compound; space group; case; functional; remark; result
hexagonal PdNiGe; P-62m; -; PBEsol; without LO-TO splitting; highest zone-center phonon 286 cm-1
orthorhombic K2P3; Fmmm; neutral native P interstitial, 30-atom host supercell, P-rich regime; r2SCAN+D3(BJ)-ATM; doubtful: it includes the strain energy of another functional's geometry; formation energy 1.12 eV
(110)-oriented tetragonal Ba2Zn surface; I4/mmm; 5.7 Å thick; PBEsol; -; work function 2.46 eV
(100)-oriented tetragonal CrSnO4 surface; I-4m2; 5.7 Å thick; HISS; doubtful: this k-mesh is coarse for a metal; electron affinity 5.73 eV
SrNiO3; R-3m; -; PBEsol+DMFT; -; "largest lasting moment of a d shell in the paramagnet 0.091 μB; largest instantaneous moment of a d shell 1.209 μB; mass enhancement of the quasiparticles 1.082"
monoclinic Cu2HgSiSeTe3; Cm; Hg-site Zn, on 1 of 4 sublattice sites; r2SCAN+D4; -; substitution energy -0.65 eV
Sc10Ag8TlCd; I4/mmm; -; r2SCAN; -; "density 6.609 g/cm³; mean distance to the nearest neighbour 2.961 Å; lattice constant a 4.857 Å; lattice constant c 34.70 Å; mean distance from Cd to its 14 nearest neighbours 3.248 Å; mean distance from Tl to its 14 nearest neighbours 3.256 Å"
tetragonal RuRh5Pd2; I4/mmm; neutral antisite Pd on the Rh sublattice (next to 4 Pd, 6 Rh and 2 Ru), cell size N_atoms = 32; PBEsol; -; density of states within about 0.4 eV of the Fermi level 1.275 states/eV per atom